First-principles data

ZnIn₂SiN₄ (P4̄2m) by r2SCAN => net spin moment 0.00 μ_B/atom